First-principles data

outward migration of hydrogen at the Si-terminated (112) face of tetragonal MoSi₂, hydrogen at 1.2 atoms/nm², resurfacing from the most favorable site at most 2.15 Å deep to the most favorable surface site
functional: RPBE on rescaled rev-vdW-DF2 geometries
remark: not checked against measurements
overall barrier (without zero-point energy): 0.48 eV